[PBE+U] Ba₃IrMn₂O₉ (R3̄m): maximum local spin moment = 3.720 μ_B
[PW91] NaBiS₂ (P4/mmm), at 4 GPa: volume per atom = 21.9 Å³ per atom
[SevenNet-l3i5 (machine-learned potential)] La2YAl3O9 (Cmmm): volume per atom = 10.8 Å³ per atom
[r2SCAN+rVV10] Sn₂WMoSe₈ (Imm2), under uniaxial strain of -1.2% in the [001] direction: distance from molybdenum to the furthest atom in its first coordination sphere = 2.589 angstrom, average lateral strain = 0.340 %
[PBEsol] CaMgTi₂O₆ (Imm2): theoretical lowest direct band-gap energy E_dir = 2.381 eV
[MACE-MPA-0 (machine-learned potential)] SrRuO₃ (I4/mcm), under uniaxial strain of +2.4% in the [110] direction: strain energy Es = 3.207 meV/atom, uniaxial tensile stress (negative in compression) = 3.337 GPa
[SevenNet-l3i5 (machine-learned potential)] WHfCN (P4/mmm): Hill shear modulus = 88.71 GPa, polycrystalline Young's modulus (Hill) = 240.2 GPa, c11 = 380.5 GPa, c12 = 259.8 GPa, c13 = 126.5 GPa, c33 = 693.3 GPa
[SevenNet-0 (machine-learned potential)] Pb2HfSnO6 (P4/m): c44 = 74.90 GPa
[PBE0@PBE] LiAgF₂ (R3̄m), under uniaxial strain of -3% in the [11̄00] direction: theoretical E_gap = 3.89 eV
[SCAN] WMo₂Si₆ (C222), (010)-plane biaxial strain: -1% (remark: doubtful: the gap is so narrow that the bands may be crossed or inverted): theoretical E_gap = 0.12 eV
[MACE-MPA-0 (machine-learned potential)] TaNbFe4In2 (R-3m): incompressibility = 167 GPa
[PET-OMat-S (machine-learned potential)] TiNiSi₄ (R3̄m): wavenumber of the lowest-lying optical phonon at the Brillouin zone centre (negative if imaginary) = 158.4 cm-1
[revPBE] CrMnO₄ (Cmmm): near-Fermi-level density of states (DOS, window half-width ≈ 0.2 eV) = 0.306 states/eV per atom, spin polarization P close to the Fermi level = -75.73 %, maximum local spin moment = 2.486 μ_B
[PBEsol] Mo₄GaSe₄S₄ (Cm): length of lattice vector a = 11.94 angstrom, b = 7.017 angstrom, cell length c = 6.928 angstrom, theoretical density = 6.214 g cm⁻³, mean NN distance = 2.366 angstrom, angle between the a and c axes of the conventional cell = 124.3 deg
[PBE] Cs₂Ba₃Sr₃ (R3m), under uniaxial strain of +1% in the [0001] direction: average lateral strain = -0.088 %
[PBEsol] CsYCdSe₃ (Cmcm), sheared by +2.4% between the [010] and [001] axes: orientationally averaged effective hole mass (harmonic average) = 0.443 m₀, strain energy Es = 0.399 meV/atom, τ = 0.179 GPa
[PBEsol] Ni₂OS (P6̄m2), at 10 GPa: near-Fermi-level density of states (DOS, window half-width ≈ 0.2 eV) = 0.519 states/eV per atom, average band velocity magnitude at EF = 2.550 10⁵ m/s
[r2SCAN] MgInAlO₄ (R3m), under uniaxial strain of +2% in the [11̄00] direction: volume per atom = 11.2 Å³ per atom
[PBEsol] Sc₂BAl₃N₆ (Cm): wavenumber of the lowest-lying optical phonon at the Brillouin zone centre (negative if imaginary) = 151.1 cm-1, relative permittivity εr (electronic contribution, averaged over directions) = 6.086, directionally averaged long-wavelength refractive index = 2.467
[PBEsol] InGa₂PBi₂ (I4̄m2), under uniaxial strain of -1% in the [100] direction: near-Fermi-level density of states (DOS, window half-width ≈ 0.2 eV) = 0.155 states/eV per atom, strain energy Es = 0.402 meV/atom, uniaxial tensile stress (negative in compression) = -0.404 GPa
[PBE] InAlBN₃ (P3m1): length of lattice vector a = 3.108 angstrom, cell length c = 15.46 angstrom, theoretical density = 4.996 g cm⁻³, mean NN distance = 1.794 angstrom
[PBE] InGaS₂, sheet: E_vac − E_VBM = 6.32 eV
[LDA] CaFCl (F4̄3m), constrained to the PbFCl lattice: theoretical E_gap = 5.17 eV
[LDA] hexagonal-diamond Ge, (0001) in-plane biaxial strain of +2.4%, no out-of-plane cell relaxation: wavenumber of the lowest-lying optical phonon at the Brillouin zone centre (negative if imaginary) = 56.42 cm-1
[PBE] Li2Zn2GaSb (Pm), -1.2% biaxial strain in the (001) plane: length of lattice vector a = 7.628 angstrom, b = 4.360 angstrom, cell length c = 9.868 angstrom, theoretical density = 5.102 g cm⁻³, mean NN distance = 2.624 angstrom, shortest Zn–neighbor distance in the first coordination shell = 2.474 angstrom
[PBEsol] Zn₂SnGeO₆ (C2/m), +2% strain along the [001] axis, no transverse cell relaxation: electron effective mass m* = 0.21 m₀
[GW (G0W0 from PBE)] RbBr (Pm-3m): theoretical lowest direct band-gap energy E_dir = 7.051 eV [expt.: RbBr (rocksalt, Fm-3m): band gap = 7.4 eV]
[PBE] In2AlPAs2 (I-4m2): c13 = 43.80 GPa, c33 = 85.86 GPa, c44 = 41.27 GPa, polycrystalline Poisson's ratio ν (Hill average) = 0.269, Vickers hardness HV from an empirical formula = 4.791 GPa, longitudinal sound velocity vl (polycrystalline) = 4.676 km s⁻¹
[PBE+D3(BJ)] SnSSe (R3m): near-Fermi-level density of states (DOS, window half-width ≈ 0.2 eV) = 0.264 states/eV per atom, average band velocity magnitude at EF = 4.429 10⁵ m/s
[PBEsol] SnGe (I4̄m2), +3.6% strain along the [110] axis, no transverse cell relaxation (remark: doubtful): strain energy Es = 10.73 meV/atom
[LDA] Co₃Cu (P6̄m2) (remark: doubtful: it includes the strain energy of another functional's geometry): ΔHf = 0.08 eV atom⁻¹
[WC] CdZn₃S₄ (P3m1): c33 = 149.5 GPa, c44 = 21.46 GPa